SrGa2PbO6 [R-3, rhombohedral], under 3 GPa pressure
functional: GGA-PBEsol
m_e*: 0.37 m0

CoIr [P63/mmc, hexagonal]
functional: GGA-PBE
remark: not the ground state
DOS within ~0.2 eV of E_F: 1.412 states/eV per atom
mean magnitude of the group velocity on the Fermi surface: 3.096 10⁵ m/s
spin polarisation in the vicinity of the Fermi level: -13.73 %
largest local spin magnetic moment μ_spin: 1.528 μ_B
Drude plasma energy ħω_p averaged over directions: 6.189 eV
basal-plane Drude plasma energy ħω_p: 6.380 eV

GdTbP2O8 [I-4m2, tetragonal]
functional: PBE+U
cell length a: 7.026 Å
c-axis lattice parameter: 6.111 Å

Bi2ScFeO6 [R3, rhombohedral]
functional: GGA-PBEsol
net spin moment: 0.5 μB/atom